First-principles data

compound; space group; functional; volume [Å³ per atom]
monoclinic AuPd₅Ba₁₂; C2/m; r2SCAN+rVV10; 45.6